Calculated properties

monoclinic ZrO2, space group P21/c, doped with beryllium (3.12% of cation sites) and containing 1.56% compensating oxygen vacancies, in-plane lattice fixed to the polar phase's (111) plane at +2% biaxial strain, most stable orientation of this phase, one Zr31BeO63 special quasirandom structure; HSE06 on r²SCAN+rVV10 geometries (remark: not checked against measurements); highest filled level relative to the polar Pca21 film's (aligned at the anions) -0.12 eV; lowest empty level relative to the polar Pca21 film's (aligned at the anions) -0.31 eV
tetragonal (P42/nmc) ZrO2 with Gd on 12.5% of the cation sites and compensating vacancies on 3.12% of the O sites, clamped to the polar phase's (111) plane at +2% biaxial strain, in its own lowest orientation, one quasi-random Zr28Gd4O62 cell; HSE06 on r²SCAN+rVV10 geometries (remark: not checked against measurements; the polar phase is strongly distorted; a more distorted form of the stress-free polar phase is lower; the tetragonal cell is distorted, and is tetragonal only on average; 4f levels left out); highest filled level relative to the polar Pca21 film's (aligned at the anions) -0.08 eV; lowest empty level relative to the polar Pca21 film's (aligned at the anions) 0.34 eV
Sn-doped m-ZrO2 (P21/c), 6.25 cat% Sn, in-plane lattice fixed to the polar phase's (001) plane at +2% biaxial strain, most stable orientation of this phase, one Zr30Sn2O64 special quasirandom structure; HSE06 on r²SCAN+rVV10 geometries (remark: not checked against measurements); highest filled level relative to the polar Pca21 film's (aligned at the anions) 0.05 eV; lowest empty level relative to the polar Pca21 film's (aligned at the anions) -0.18 eV
Ba-doped tetragonal (P42/nmc) HfO2 with Ba on 6.25% of cation sites and compensating vacancies on 3.12% of O sites, in-plane lattice fixed to the polar phase's (001) plane at +2% biaxial strain, most stable orientation of this phase, one Hf30Ba2O62 special quasirandom structure; HSE06 on r²SCAN+rVV10 geometries (remark: not checked against measurements; the tetragonal cell is distorted, and is tetragonal only on average); highest filled level relative to the polar Pca21 film's (aligned at the anions) -0.09 eV; lowest empty level relative to the polar Pca21 film's (aligned at the anions) 0.41 eV
monoclinic Hf0.5Zr0.5O2, space group P21/c, doped with strontium (3.12% of cation sites) and containing 1.56% compensating oxygen vacancies, in-plane lattice fixed to the polar phase's (001) plane at -1% biaxial strain, most stable orientation of this phase, one Zr16Hf15SrO63 special quasirandom structure; HSE06 on r²SCAN+rVV10 geometries (remark: not checked against measurements); highest filled level relative to the polar Pca21 film's (aligned at the anions) -0.04 eV; lowest empty level relative to the polar Pca21 film's (aligned at the anions) 0.11 eV
polar orthorhombic (Pca21) HfO2 with Y on 12.5% of the cation sites and compensating vacancies on 3.12% of the O sites, clamped to the polar phase's (111) plane at -2% biaxial strain, in its own lowest orientation, one quasi-random Hf28Y4O62 cell; HSE06 on r²SCAN+rVV10 geometries (remark: not checked against measurements); highest filled level relative to the polar Pca21 film's (aligned at the anions) 0.00 eV; lowest empty level relative to the polar Pca21 film's (aligned at the anions) 0.00 eV
La-doped tetragonal (P42/nmc) ZrO2 with La on 12.5% of cation sites and compensating vacancies on 3.12% of O sites, in-plane lattice fixed to the polar phase's (001) plane at 0% biaxial strain, most stable orientation of this phase, one Zr28La4O62 special quasirandom structure; HSE06 on r²SCAN+rVV10 geometries (remark: not checked against measurements; the polar phase is strongly distorted); highest filled level relative to the polar Pca21 film's (aligned at the anions) -0.17 eV; lowest empty level relative to the polar Pca21 film's (aligned at the anions) 0.14 eV
Ga-doped tetragonal (P42/nmc) ZrO2 with Ga on 12.5% of cation sites and compensating vacancies on 3.12% of O sites, in-plane lattice fixed to the polar phase's (111) plane at +2% biaxial strain, most stable orientation of this phase, one Zr28Ga4O62 special quasirandom structure; HSE06 on r²SCAN+rVV10 geometries (remark: not checked against measurements; the polar phase is strongly distorted; the tetragonal cell is distorted, and is tetragonal only on average); highest filled level relative to the polar Pca21 film's (aligned at the anions) -0.03 eV; lowest empty level relative to the polar Pca21 film's (aligned at the anions) 0.29 eV
antipolar orthorhombic (Pbca) Hf0.5Zr0.5O2 doped with 3.12 cat.% Ba, charge-compensated by oxygen vacancies on 1.56% of the O sites, in-plane lattice fixed to the polar phase's (001) plane at -2% biaxial strain, most stable orientation of this phase, one Zr16Hf15BaO63 special quasirandom structure; HSE06 on r²SCAN+rVV10 geometries (remark: not checked against measurements); highest filled level relative to the polar Pca21 film's (aligned at the anions) -0.18 eV; lowest empty level relative to the polar Pca21 film's (aligned at the anions) -0.13 eV
monoclinic ZrO2, space group P21/c, doped with aluminum (12.5% of cation sites) and containing 3.12% compensating oxygen vacancies, in-plane lattice fixed to the polar phase's (111) plane at +2% biaxial strain, most stable orientation of this phase, one Zr28Al4O62 special quasirandom structure; HSE06 on r²SCAN+rVV10 geometries (remark: not checked against measurements; the polar phase is strongly distorted); highest filled level relative to the polar Pca21 film's (aligned at the anions) 0.01 eV; lowest empty level relative to the polar Pca21 film's (aligned at the anions) -0.35 eV
antipolar orthorhombic (Pbca) ZrO2 with Zn on 3.12% of the cation sites and compensating vacancies on 1.56% of the O sites, clamped to the polar phase's (111) plane at -2% biaxial strain, in its own lowest orientation, one quasi-random Zr31ZnO63 cell; HSE06 on r²SCAN+rVV10 geometries (remark: not checked against measurements); highest filled level relative to the polar Pca21 film's (aligned at the anions) -0.12 eV; lowest empty level relative to the polar Pca21 film's (aligned at the anions) -0.02 eV
P21/c ZrO2 with 6.25% of the cations replaced by Y and 6.25% by Nb, in-plane lattice fixed to the polar phase's (001) plane at +2% biaxial strain, most stable orientation of this phase, one Zr28Y2Nb2O64 special quasirandom structure; HSE06 on r²SCAN+rVV10 geometries (remark: not checked against measurements); highest filled level relative to the polar Pca21 film's (aligned at the anions) 0.04 eV; lowest empty level relative to the polar Pca21 film's (aligned at the anions) -0.10 eV